{"formula": "orthorhombic Rb2MnSiS4", "sg": "Fddd, No. 70", "xc": "r²SCAN+rVV10", "average QTAIM charge of Rb [e]": 0.84, "average QTAIM charge of Mn [e]": 1.17, "average QTAIM charge of Si [e]": 2.67, "average QTAIM charge of S [e]": -1.38}
{"formula": "tetragonal Rh4Pt5Cu", "sg": "P4/mmm, No. 123", "xc": "DFT-r2SCAN", "unscreened free-carrier plasma energy ħω_p [eV]": 6.14, "lowest bare plasma energy over all polarisations [eV]": 5.16, "quasi-static Q_LSPR (−ε1/ε2) at 633 nm": 0.99, "fraction of incident sunlight absorbed by an opaque specimen [%]": 20, "visible transmittance T_vis at a film thickness of 10 nm [%]": 15, "hyperbolic window width [eV]": 0.00}
{"formula": "C17H10ClN3O2", "sg": "P-1", "xc": "DFT-HSE06", "calculated band gap [eV]": 3.0}
{"formula": "monoclinic Ba2Pd2In3", "sg": "C2/m, No. 12", "xc": "DFT-r2SCAN", "magnitude of the Pd quadrupole coupling constant [MHz]": 126, "highest-frequency Pd NQR line [MHz]": 37.0}